| Compound | Functional | First level above the VBM [eV] | Trap depth E_c − E_t of the last level [eV] | Base-10 logarithm of the dark current density [A/cm²] |
|---|---|---|---|---|
| Si layer (2 µm, dopant density 5e15 atoms/cm³) containing Te–Ga defects | VASP (PBE, one k-point) | 0.836 | 0.318 | -20.0 |
| tellurium impurity in 1.9-µm-thick silicon with a doping concentration of 1×10^16 cm^-3 | VASP (PBE, full mesh) | 0.518 | 0.352 | -17.3 |
| Si layer (4 µm, dopant density 1e15 atoms/cm³) containing Te–In defects | VASP (PBE, full mesh) | 0.867 | 0.287 | -20.2 |